Substitutional vanadium on the In site in GaInZnO4 (R3m, rhombohedral) was studied in r2SCAN with HSE06 band edges (remark: this method missed its lab check on levels), where its zero phonon line (electron capture at charge +2) equals 1.63 eV, its relaxation energy (electron capture at charge +2) equals 0.85 eV, its mean phonon energy (electron capture at charge +2) equals 67 meV, its lower bound on the Huang Rhys factor (electron capture at charge +2) equals 12.6, its classical barrier to nonradiative capture (electron capture at charge +2) equals 0.18 eV and its emission width at 300 K (electron capture at charge +2) equals 0.60 eV.